Simulation summary

compound & symmetry & system & method & remark & result \\
\hline
molybdenum & Im-3m, #229 & step kink (step edge ∥ [1-11]) on the (110) surface, no reconstruction, average of both kink types, obtained from the (17 14 -5) and (15 10 -3) vicinals with kink-kink distances of 11.7 and 9.9 Å and terrace widths of 9.1 and 8.7 Å & GGA-PBEsol & the same calculation in r2SCAN+rVV10 missed its lab check & estimated mean separation of thermally excited kinks (25 °C, independent-kink approximation) 26000 nm; estimated mean separation of thermally excited kinks (200 °C, independent-kink approximation) 290 nm; estimated mean separation of thermally excited kinks (400 °C, independent-kink approximation) 30 nm \\
non-crystalline SiC hydrogenated to 42 at.% H (cell formula Si₄₀C₄₄H₆₀) & - & reaction Si-C + H2S → Si-SH + H-C of one molecule with one Si-C bond, via the lowest-energy TS located among the bonds studied & PBE0-D3(BJ) on r²SCAN+rVV10 geometries & barely checked against measurements; the glass is a bond-switching model; probably about 0.2 eV too low, to judge by coupled cluster on molecules & Ea (from the molecule's lowest state next to the bond) 1.07 eV \\
β-gallium oxide & - & nearest-neighbor Mg(Ga)–Mg(Ga) pair, charge +1, spin 3/2, on the Ga site with 6 O at a mean 2.00 Å and the Ga site with 6 O at a mean 2.00 Å, about C1 symmetry, nucleus: Ga with 4 O at 1.81 to 1.91 Å, 3.63 Å from the atom with the most spin & PBEsol on HSE06 geometries & the isotropic part lacks core polarization & Fermi contact term for ⁶⁹Ga -22.2 MHz; ⁶⁹Ga anisotropic hyperfine parameter b (A∥ = a + 2b) 0.65 MHz \\
gas-phase conversion of Hf(OH)₃I to Hf(OH)₄ via protonolysis by H₂O with release of HI & - & - & transition-state theory with Eckart tunneling on ωB97M-V//ωB97X-D3(BJ) & this method missed its lab check on rates & log10 P_rxn (per collision, T = 100 °C, high-pressure limit) -7.3; log10 P_rxn (per collision, T = 200 °C, high-pressure limit) -6.6; log10 P_rxn (per collision, T = 300 °C, high-pressure limit) -6.2; log10 P_rxn (per collision, T = 400 °C, high-pressure limit) -5.8 \\